Computed values

r²SCAN+rVV10 gives ordered MgTe0.75S0.25 [Pmm2, orthorhombic] an average on-site force constant of Mg of 87 N/m, an average on-site force constant of Te of 99 N/m and an average on-site force constant of S of 104 N/m.
r2SCAN gives Bi13O20 [I23] an average on-site force constant of Bi of 222 N/m and an average on-site force constant of O of 135 N/m.